First-principles data

amorphous SiO2 with 4.1 OH/nm², band of the rock of CH3 bonded to Si (mixed with the antisymmetric Si-C stretch of CH3 bonded to Si; the 3rd highest in wavenumber of 3 such; one mode per cell) at the reacting site after the step O-H* + SiMe3(NMe2) → O-SiMe2(NMe2)* + CH4, 1.5 nm² cell by r2SCAN+rVV10 (remark: such values missed their lab check in r2SCAN+rVV10; one small patch, and a learned potential made the glass; noisy force constants; the product may have lower forms) → harmonic wavenumber 694 cm-1, harmonic wavenumber with D in place of H 557 cm-1
Si-I, N at a substitutional site paired with N at a substitutional site (NSi–NSi), charge 0, D3d symmetry, local vibrational mode: the highest of 2, shared by the defect's N and N, 2-fold degenerate by r²SCAN → harmonic wavenumber 681 cm-1, harmonic wavenumber (64-site cell, one k-point) 669 cm-1, harmonic wavenumber (¹⁵N in place of ¹⁴N at both of the defect's N) 663 cm-1